First-principles data

(101) Ba8Ca surface (space group I4/mmm), 11.2 Å slab / HISS (remark: doubtful: it includes the strain energy of another functional's geometry) / specific surface energy 0.36 J/m2
(110) InMg2Y3 surface (space group P4/mmm), 8.0 Å slab / PET-OMAD-S (machine-learned potential) / specific surface energy 0.93 J/m2
(100) Ni5Pd2Pt2 surface (space group C2/m), 20.8 Å slab / MACE-MPA-0 (machine-learned potential) / specific surface energy 2.01 J/m2
Nb4SnSe8 (space group F-43m), (001) surface, 15.8 Å film / r2SCAN / specific surface energy 0.19 J/m2